Calculated properties

CH3CH2OH adsorbed on Mo(110) precovered with 1.1 PhMe per nm², lateral cell area: 1.75 nm² by r2SCAN+rVV10//rev-vdW-DF2 (remark: the same calculation in rev-vdW-DF2 missed its lab check on clean surfaces; the clean surface's cell may differ in width) => shift in adsorption energy vs. the clean surface (positive if weaker) 0.13 eV